Computed values

perovskite CaTiO$_3$ with 1 La and 1 K co-substituted on the Ca site in 8 formula units, lowest arrangement found, stress-free, space group R3, pseudocubic axes a ≤ b ≤ c by PBEsol on r²SCAN+rVV10 geometries (remark: not checked against measurements) -> average Born effective charge of K along the a axis 1.16 e, mean potassium dynamical effective charge along the b axis 1.16 e, average Born effective charge of K along the c axis 1.16 e, average Born effective charge of Ti along the a axis 6.47 e, mean titanium dynamical effective charge along the b axis 6.47 e, average Born effective charge of Ti along the c axis 6.47 e